First-principles data

Task: estimate the r²SCAN+rVV10 result for the reaction Sn-O + HF → Sn-F + H-O of one molecule with one Sn-O bond in SnO2 (amorphous) (product of attack on Sn with 5 O ligands, at one bond of length 1.93 Å selected for a low TS, leaving O attached to 2 Sn at 141° relative to the bond) (remark: a learned potential made the glass; other bonds change too; the molecule falls apart with no barrier; the attacked bond doesn't fully break).
Answer: interatomic distance from the attacked Sn center to the leaving-group O 2.08 Å, distance between the attacked Sn and the F of the molecule 2.02 Å, distance between the F of the molecule and the transferred H 2.98 Å and separation between the departing oxygen and the hydrogen being transferred 1.02 Å